First-principles data

According to hybrid DFT (HSE06), the (11-20) surface plane of rhombohedral IrRhCoNi (#160) (d_slab = 7.9 Å) (remark: doubtful: it includes the strain energy of another functional's geometry) has an E_surf of 2.08 J/m^2.
According to N12, the (010) surface of BaCuSn (C2/m) (8.7 Å film) (remark: doubtful: it includes the strain energy of another functional's geometry) has an E_surf of 0.75 J/m^2.